Calculations on neutral interstitial titanium (Ti_i) in trigonal ordered Hf0.75Ti0.25Se2 [P-3m1] (supercell size: 36 atoms) with BEEF-vdW yield a calculated occupied-unoccupied gap of 0.000 eV.
With HSE06, we obtain for a neutral Al vacancy (site 2 of 3) in InAl3B2P6 [P1] (24-atom cell) a calculated occupied-unoccupied gap of 0.000 eV.